First-principles data

Compound; Symmetry; Method; Wavenumber of the lowest-lying optical phonon at the Brillouin zone centre (negative if imaginary) [cm⁻¹]
Ag8SF6; R-3; DFT-PBEsol; 29.38